Simulation summary

We ran LDA on r2SCAN+rVV10 geometries on a freestanding (101)-oriented tetragonal ZrO2 (P42/nmc) thin film with a thickness of 6 cation layers (indexed on a 3.6 × 3.6 × 5.2 Å cell, 1×2 cell, bare, doped with 2 Al for Zr and 1 O vacancy per 91 Å² cell, dopants in the second cation layer) (remark: the same calculation in r2SCAN+rVV10 missed its lab check; includes a move of the O vacancy to the surface) and found that its dopant segregation energy referenced to the central layers of the film (negative values favour segregation) is -0.479 eV per Al.